Simulation summary

With DFT (r2SCAN), we obtain for MnSnO4 (Cmmm, No. 65) a highest spin magnetic moment among all atomic sites of 2.832 μ_B. Calculations on Sr2TiMnO6 (P4/mmm) with DFT-PBE (remark: not the ground state) yield a highest spin magnetic moment among all atomic sites of 2.558 μ_B.